Computed values

According to r2SCAN+SOC, Sn3PbGe2Si2 (Fmm2) (remark: doubtful: it includes the strain energy of another functional's geometry) has an energy of mixing from Sn2GeSi and Pb2GeSi in the Pmm2 structure of 10.74 meV/atom.